Simulation summary

We ran revPBE+D3(BJ) on KBa₄P₃O [I4/mcm] and found that its computed band gap is 1.4 eV. We ran rigid-ion Morse (force field) on tetragonal BaTiO₃ [P4mm] (+1% (001) biaxial strain) (remark: doubtful) and found that its energy relative to the unstrained cell is 1.594 meV/atom and its mean in-plane stress, positive in tension is 1.982 GPa. When HfAl₂ [Fd3̄m] is calculated with PBE, the density of states within about 0.2 eV of the Fermi level is 0.316 states/eV per atom, the shear modulus (Hill average) is 93.35 GPa, the Young's modulus (Hill average) is 222.0 GPa, the elastic constant C11 is 254.9 GPa, the elastic constant C12 is 51.12 GPa and the elastic constant C44 is 88.04 GPa. When InAlPAs [Pmm2] is calculated with PET-OMat-S (machine-learned potential), the lowest optical phonon at the zone centre (negative if imaginary) is 79.08 cm⁻¹. We ran PBE on Sn₃SiO₈ [P2] (under uniaxial strain of +3% in the [100] direction) and found that its mean electron mass is 0.20 electron masses. We ran HSE06@PBE on MgCdSSe [R3m] (under uniaxial strain of +2.25% in the [112̄0] direction) and found that its computed smallest direct gap is 2.525 eV. When Sn₂ScTaO₆ [Pmm2] is calculated with revTPSS (remark: doubtful: it includes the strain energy of another functional's geometry), the energy of formation is -2.3 eV per atom. We ran HSE06@PBE on zinc-blende BeSe [F4̄3m] (under uniaxial strain of +2% in the [110] direction) and found that its computed smallest direct gap is 5.255 eV. In experiments on unstrained BeSe (zincblende, F-43m), the smallest direct gap is 5.5 eV (direct gap at zone centre).